compound; symmetry; system; theory; remark; result; lab value
umangite (Cu3Se2); -; under biaxial strain of +2.25% in the (001) plane; PET-OMat-S (machine-learned potential); -; "energy relative to the unstrained structure 4.925 meV per atom; mean in-plane stress (negative in compression) 1.941 GPa"; -
Mg3ZnO4; R-3m; at 3 GPa; rigid-ion Morse (force field); -; volume per atom 9.3 Å³/atom; -
Ni2CoFeB2; Fmm2, orthorhombic; -; DFT-PBEsol; -; "a 4.160 Å; b-axis lattice constant 7.038 Å; c-axis lattice parameter 6.972 Å; mass per unit volume 8.258 g/cm³; mean distance to the closest neighbouring atom 2.105 Å; shortest Co–neighbor distance in the first coordination shell 2.122 Å"; -
ZnMgTe2; R3m, rhombohedral; -; PBE0; -; calculated electronic band gap 3.11 eV; -
antifluorite Na2Se; -; -1% strain applied along the [001] axis; DFT-PBE; -; "energy relative to the unstrained structure 0.430 meV per atom; longitudinal stress in uniaxial tension (+) or compression (−) -0.381 GPa"; -
galena (PbS); Fm-3m, cubic; -; DFT-r2SCAN; -; calculated lowest direct bandgap 0.673 eV; smallest direct gap 0.41 eV (rocksalt, 300 K, direct)
SnAu3Pd; P3m1, trigonal; under biaxial strain of -2.25% in the (0001) plane; PW91; -; density of electronic states g(E) within roughly 0.2 eV on either side of the Fermi level 0.432 states/eV per atom; -
Al2BiScO6; R3, rhombohedral; +1.6% strain applied along the [1-100] axis; RPBE; doubtful; harmonic average of the effective mass of holes over crystal directions 1.610 m_e; -
SnZrS4; -; two-dimensional crystal, uniaxial ΔL/L_0 = +2% along the in-plane direction orthogonal to a shortest lattice vector; DFT-PBE; -; lowest optical phonon frequency at Γ (imaginary shown as negative) 25.63 cm^-1; -
Al3PSb2; Imm2; on the lattice of Ga3PSb2; PET-OMat-S (machine-learned potential); -; bulk modulus B_0 58 GPa; -
Cd4SSeTe2; Pm; at 2 GPa; DFT (LDA); -; volume per atom 28.6 Å³/atom; -
SiWO5; Pm, monoclinic; -; DFT-PBEsol; -; volume per atom 13.5 Å³/atom; -